With DD-RSH-CAM, we obtain for interstitial Ta in MgZnSe2 [P-4m2] (an ordered alloy) a closest tantalum–selenium distance, charge state +5 of 2.40 Å, a closest tantalum–selenium distance, charge state +4 of 2.45 Å, a closest tantalum–selenium distance, charge state +3 of 2.65 Å, a closest tantalum–selenium distance, charge state +2 of 2.75 Å, a closest tantalum–zinc distance, charge state +1 of 2.56 Å and a closest tantalum–selenium distance, charge state 0 of 2.46 Å.